crystal; case; functional; remark; result
(101)-oriented α-cristobalite SiO2 with a single-silanol surface concentration of 4.9 × 10¹⁴ cm⁻²; "surface O atom (bonded to Si, and to Sb of the adsorbate; 0.4 Å below the adsorbate-free surface's top heavy atom) beside the adsorbed product of the step O-SbBr2* + H2O → O-SbBr(OH)* + HBr (earlier: SbBr3 binds at O-H and loses Br as HBr), θ = 0.61 nm⁻²"; r2SCAN ΔSCF on r2SCAN+rVV10 geometries; "its lab check passed, but had no case like this; the product may have lower forms"; initial-state part of BE(O 1s) − BE(substrate O 1s) 0.13 eV
hydroxylated hexagonal La2O3(0001), with 10.0 OH per nm²; "surface O atom (bonded to H and 2 La, and to C of the adsorbate; 0.3 Å above the adsorbate-free surface's top heavy atom) beside intact adsorbed acetic acid, coverage 0.83 per nm²"; r2SCAN ΔSCF on r2SCAN+rVV10 geometries; "its lab check passed, but had no case like this; one of several forms of this termination; the surface is metastable, as it has a lower form; the substrate's O line converged slowly; at best metastable, as a reacted form is lower; a bond of the surface opens"; initial-state part of BE(O 1s) − BE(substrate O 1s) 2.51 eV
bare In0.5Ga0.5As (110) substrate; "O atom (bonded to H and C; donating an H bond to O) of intact adsorbed acetylacetone (enol), θ = 0.69 nm⁻²"; r2SCAN ΔSCF on r2SCAN+rVV10 geometries; "not checked against measurements; the alloy is an ordered stand-in"; initial-state part of the O 1s shift (relative to O bonded to H and C in gaseous Hacac) 1.75 eV
bare β-Si3N4 (10-10) surface; "O atom (in C5H7O2; bonded to C, and to Si of the surface; one of 2 alike) of reacted acetylacetone (enol) (split into C5H7O2 (on Si) and H (on N)), θ = 0.76 nm⁻²"; r2SCAN ΔSCF on r2SCAN+rVV10 geometries; "not checked against measurements; other products may be lower"; initial-state part of the O 1s shift (relative to O bonded to C in gaseous Hacac) 3.01 eV